Calculated properties

r2SCAN gives Ba2PdAg in Fm-3m, #225 an imaginary part of the interband dielectric function at 0.5 eV of 0.04, an imaginary part of the interband dielectric function at 0.75 eV of 0.06, an imaginary part of the interband dielectric function at 1 eV of 0.07, an imaginary part of the interband dielectric function at 1.25 eV of 0.22, an imaginary part of the interband dielectric function at 1.5 eV of 4.3 and an imaginary part of the interband dielectric function at 2 eV of 17. r2SCAN + spin-orbit coupling predicts that ordered Ba1.5Sr0.5CaWO6 in P1, #1 has an E_g (r2SCAN+SOC) of 3.39 eV.